MgHg2Se2S in Cmc21, electrons; r2SCAN + spin-orbit coupling (remark: The undoped crystal's own electrons and holes change the coefficient by 10 μV/K or more up to 10¹⁸ per cm³ at 900 K, and the second set's often at heavier doping and lower temperature too. Those values hang on the gap, and on giving electrons and holes the same relaxation time. r2SCAN usually makes a gap too narrow. HSE06 gives these bands a gap of 1.21 eV); 600 K Seebeck coefficient when doped to 1e+18 carriers per cubic centimeter -307 μV/K; 600 K Seebeck coefficient when doped to 1e+19 carriers per cubic centimeter -136 μV/K; 600 K Seebeck coefficient when doped to 1e+20 carriers per cubic centimeter -45 μV/K
Cu2Ga2Te3Se in C2, electrons; r2SCAN + spin-orbit coupling (remark: The undoped crystal's own electrons and holes change the coefficient by 10 μV/K or more up to 10¹⁸ per cm³ at 900 K, and the second set's often at heavier doping and lower temperature too. Those values hang on the gap, and on giving electrons and holes the same relaxation time. r2SCAN usually makes a gap too narrow. HSE06 gives these bands a gap of 1.19 eV); 600 K Seebeck coefficient when doped to 1e+18 carriers per cubic centimeter -363 μV/K; 600 K Seebeck coefficient when doped to 1e+19 carriers per cubic centimeter -217 μV/K; 600 K Seebeck coefficient when doped to 1e+20 carriers per cubic centimeter -124 μV/K
Bi6 O8 S1 in No. 148, holes; r2SCAN + spin-orbit coupling; 600 K Seebeck coefficient when doped to 1e+18 carriers per cubic centimeter 764 μV/K; 600 K Seebeck coefficient when doped to 1e+19 carriers per cubic centimeter 565 μV/K; 600 K Seebeck coefficient when doped to 1e+20 carriers per cubic centimeter 368 μV/K; 600 K Seebeck coefficient when doped to 1e+21 carriers per cubic centimeter 172 μV/K
K2CdCr2O8·2H2O in No. 2, holes; HSE06 + spin-orbit coupling; 600 K Seebeck coefficient when doped to 1e+18 carriers per cubic centimeter 719 μV/K; 600 K Seebeck coefficient when doped to 1e+19 carriers per cubic centimeter 520 μV/K; 600 K Seebeck coefficient when doped to 1e+20 carriers per cubic centimeter 324 μV/K; 600 K Seebeck coefficient when doped to 1e+21 carriers per cubic centimeter 138 μV/K
PbBi6O4(PO4)4 in P-1, holes; r2SCAN + spin-orbit coupling; 600 K Seebeck coefficient when doped to 1e+18 carriers per cubic centimeter 744 μV/K; 600 K Seebeck coefficient when doped to 1e+19 carriers per cubic centimeter 545 μV/K; 600 K Seebeck coefficient when doped to 1e+20 carriers per cubic centimeter 348 μV/K; 600 K Seebeck coefficient when doped to 1e+21 carriers per cubic centimeter 155 μV/K
Ge1 Rb2 S3 in No. 12, negative charge carriers (e⁻); r2SCAN + spin-orbit coupling; 600 K Seebeck coefficient when doped to 1e+18 carriers per cubic centimeter -622 μV/K; 600 K Seebeck coefficient when doped to 1e+19 carriers per cubic centimeter -424 μV/K; 600 K Seebeck coefficient when doped to 1e+20 carriers per cubic centimeter -233 μV/K; 600 K Seebeck coefficient when doped to 1e+21 carriers per cubic centimeter -73 μV/K
disodium selenate in No. 70, holes; HSE06 + spin-orbit coupling (remark: The holes are so heavy that they may hop rather than move in bands, which the calculation assumes); 600 K Seebeck coefficient when doped to 1e+18 carriers per cubic centimeter 818 μV/K; 600 K Seebeck coefficient when doped to 1e+19 carriers per cubic centimeter 620 μV/K; 600 K Seebeck coefficient when doped to 1e+20 carriers per cubic centimeter 421 μV/K; 600 K Seebeck coefficient when doped to 1e+21 carriers per cubic centimeter 221 μV/K
Ag1 Ho1 Sn1 in No. 186, negative charge carriers (e⁻); r2SCAN + spin-orbit coupling (remark: The undoped crystal's own electrons and holes change the coefficient by 10 μV/K or more up to 10²¹ per cm³ at 300 K, up to 10²¹ at 600 K and up to 10²¹ at 900 K, and the second set's often at heavier doping and lower temperature too. Those values hang on the overlap, and on giving electrons and holes the same relaxation time. r2SCAN can close a real gap. In the DFT code and without spin-orbit coupling, HSE06 gives these bands no gap); 600 K Seebeck coefficient when doped to 1e+18 carriers per cubic centimeter -25 μV/K; 600 K Seebeck coefficient when doped to 1e+19 carriers per cubic centimeter -25 μV/K; 600 K Seebeck coefficient when doped to 1e+20 carriers per cubic centimeter -25 μV/K; 600 K Seebeck coefficient when doped to 1e+21 carriers per cubic centimeter -26 μV/K
CsLuS2 in R-3m, holes; HSE06 + spin-orbit coupling; 600 K Seebeck coefficient when doped to 1e+18 carriers per cubic centimeter 630 μV/K; 600 K Seebeck coefficient when doped to 1e+19 carriers per cubic centimeter 433 μV/K; 600 K Seebeck coefficient when doped to 1e+20 carriers per cubic centimeter 246 μV/K; 600 K Seebeck coefficient when doped to 1e+21 carriers per cubic centimeter 109 μV/K
Ba2 Cd1 O6 U1 in No. 225, negative charge carriers (e⁻); r2SCAN + spin-orbit coupling (remark: The undoped crystal's own electrons and holes change the coefficient by 10 μV/K or more up to 10¹⁹ per cm³ at 900 K, and the second set's often at heavier doping and lower temperature too. Those values, of which some even have their sign reversed, hang on the gap, and on giving electrons and holes the same relaxation time. r2SCAN usually makes a gap too narrow. HSE06 gives these bands a gap of 3.32 eV; The electrons are so heavy that they may hop rather than move in bands, which the calculation assumes); 600 K Seebeck coefficient when doped to 1e+18 carriers per cubic centimeter -810 μV/K; 600 K Seebeck coefficient when doped to 1e+19 carriers per cubic centimeter -611 μV/K; 600 K Seebeck coefficient when doped to 1e+20 carriers per cubic centimeter -412 μV/K; 600 K Seebeck coefficient when doped to 1e+21 carriers per cubic centimeter -207 μV/K
gallium orthovanadate in No. 12, holes; r2SCAN + spin-orbit coupling; 600 K Seebeck coefficient when doped to 1e+18 carriers per cubic centimeter 791 μV/K; 600 K Seebeck coefficient when doped to 1e+19 carriers per cubic centimeter 593 μV/K; 600 K Seebeck coefficient when doped to 1e+20 carriers per cubic centimeter 395 μV/K; 600 K Seebeck coefficient when doped to 1e+21 carriers per cubic centimeter 202 μV/K
Cd2 Hg1 Te3 in No. 36, negative charge carriers (e⁻); HSE06 + spin-orbit coupling; 600 K Seebeck coefficient when doped to 1e+18 carriers per cubic centimeter -252 μV/K; 600 K Seebeck coefficient when doped to 1e+19 carriers per cubic centimeter -100 μV/K
Co1 P1 Zr1 in No. 62, holes; r2SCAN + spin-orbit coupling (remark: The undoped crystal's own electrons and holes change the coefficient by 10 μV/K or more up to 10²¹ per cm³ at 300 K, up to 10²¹ at 600 K and up to 10²¹ at 900 K, and the second set's often at heavier doping and lower temperature too. Those values, of which some even have their sign reversed, hang on the overlap, and on giving electrons and holes the same relaxation time. r2SCAN can close a real gap. HSE06 gives these bands no gap); 600 K Seebeck coefficient when doped to 1e+18 carriers per cubic centimeter -24 μV/K; 600 K Seebeck coefficient when doped to 1e+19 carriers per cubic centimeter -24 μV/K; 600 K Seebeck coefficient when doped to 1e+20 carriers per cubic centimeter -18 μV/K; 600 K Seebeck coefficient when doped to 1e+21 carriers per cubic centimeter 33 μV/K
Sr2TeF2 in I4/mmm, electrons; HSE06 + spin-orbit coupling; 600 K Seebeck coefficient when doped to 1e+18 carriers per cubic centimeter -669 μV/K; 600 K Seebeck coefficient when doped to 1e+19 carriers per cubic centimeter -471 μV/K; 600 K Seebeck coefficient when doped to 1e+20 carriers per cubic centimeter -274 μV/K; 600 K Seebeck coefficient when doped to 1e+21 carriers per cubic centimeter -91 μV/K
Cd2 P4 Si1 Sn1 in No. 82, holes; HSE06 + spin-orbit coupling; 600 K Seebeck coefficient when doped to 1e+18 carriers per cubic centimeter 662 μV/K; 600 K Seebeck coefficient when doped to 1e+19 carriers per cubic centimeter 464 μV/K; 600 K Seebeck coefficient when doped to 1e+20 carriers per cubic centimeter 274 μV/K; 600 K Seebeck coefficient when doped to 1e+21 carriers per cubic centimeter 116 μV/K
RbSc3F10 in Pmma, holes; r2SCAN + spin-orbit coupling (remark: The holes are so heavy that they may hop rather than move in bands, which the calculation assumes); 600 K Seebeck coefficient when doped to 1e+18 carriers per cubic centimeter 795 μV/K; 600 K Seebeck coefficient when doped to 1e+19 carriers per cubic centimeter 597 μV/K; 600 K Seebeck coefficient when doped to 1e+20 carriers per cubic centimeter 398 μV/K; 600 K Seebeck coefficient when doped to 1e+21 carriers per cubic centimeter 193 μV/K